Pm-3m LuPd(111)/P6_3mc AlN(11-20) Schottky contact, fit 2 / r2SCAN+rVV10 with HSE06 band edges (remark: this method failed a lab check: a barrier's change between two metals on one substrate) / n-type barrier height: 2.82 eV / p-type barrier height: 2.82 eV
Fm-3m Au(110)/P-3m1 MgI2(0001) Schottky contact / r2SCAN+rVV10 with HSE06 band edges (remark: this method failed a lab check: a barrier's change between two metals on one substrate) / n-type barrier height: 1.43 eV / p-type barrier height: 2.71 eV